DFT results

When Au_Hg in HgRhF6 (R-3) (1 in 4) is calculated with DFT-r2SCAN (remark: doubtful), the substitution energy is 2.14 eV.
When Sc_Ta in Ti2TaRu4Al (R3m) (1 in 4) is calculated with DFT-PBEsol, the substitution energy is 0.08 eV.
When Sb substituting for Mo in alpha-MoB2 (P6/mmm) (1 in 18) is calculated with DFT (LDA) (remark: doubtful: it includes the strain energy of another functional's geometry), the substitution energy is 6.24 eV.
When Ga_Ge (site 3 of 7) in Sn7Ge7Si2 (P3m1) (1 in 21) is calculated with SOGGA (remark: doubtful: it includes the strain energy of another functional's geometry), the substitution energy is 0.13 eV.